Task: estimate the hybrid DFT (HSE06) result for CoH6Li3 (No. 12).
Answer: theoretical bandgap energy 4.51 eV

Task: estimate the DFT (r2SCAN) result for Hf2TiNbGa2 (Pmc21).
Answer: average volume per atom 18.4 Å^3/atom

Task: estimate the r2SCAN+rVV10 result for Ag2CoS3Zn (No. 6).
Answer: theoretical bandgap energy 0.00 eV

Task: estimate the DFT (r2SCAN) result for TiMn2C (I4/mmm).
Answer: ΔE_f -0.39 eV per atom

Q: What does r2SCAN+rVV10 give for O2Sn3 (No. 3)?
A: The average volume per atom is 21.4 Å^3/atom.

Q: What does r2SCAN+DMFT at 600 K with a fixed double counting give for LiMgN8Sc5V2 (No. 160)?
A: The magnetic-ion contribution to the states at the poorer edge of the DMFT gap (0 if there is no gap or a wide band sets it) is 0.00 %.

Q: What does mBJ give for CoSi (No. 14)?
A: The theoretical Tran–Blaha modified Becke–Johnson (TB-mBJ) electronic band gap is 0.00 eV.

Q: What does DFT (r2SCAN) give for Cr2N2Sc (No. 166)?
A: The bulk modulus is 159 GPa.

Q: What does DFT (r2SCAN) give for Ge2MnPd (No. 26)?
A: The mass density is 8.08 g/cm³, the energy above the convex hull of competing phases is 39 meV atom⁻¹, the cohesive energy per atom is 4.03 eV per atom and the density of states at the Fermi level is 0.36 per eV per atom.

Task: estimate the DFT (r2SCAN) result for AlB2FeRu4 (No. 187).
Answer: maximum local moment m_max 3.10 μ_B, saturation magnetization 0.00 T, abs(P(E_F)) 0.00 % and energy change from FM to the most stable non-FM ordering -120 meV per magnetic atom

Q: What does r2SCAN+rVV10 give for Mn2Te5Y2 (No. 115)?
A: The theoretical smallest direct gap is 0.80 eV.

Task: estimate the DFT (r2SCAN) result for AuCo3 (No. 147).
Answer: magnetic moment 1.38 Bohr magnetons per atom